{"compound": "A15 Mo3Al", "space_group": "Pm-3n", "system": "In substituting for Al, 1 in 8", "method": "r2SCAN", "energy of substitution [eV]": 1.7}
{"compound": "AgCuCdSnSe4", "space_group": "C2, monoclinic", "method": "r2SCAN", "atomic volume [Å^3/atom]": 26}
{"compound": "GaAl7As8", "space_group": "Pmm2", "method": "SevenNet-l3i5 (machine-learned potential)", "atomic volume [Å^3/atom]": 24}
{"compound": "Nb5TiC6(010) surface", "space_group": "C2/m, monoclinic", "system": "film thickness 14.1 Å", "method": "r2SCAN", "surface formation energy [J/m2]": 3.3}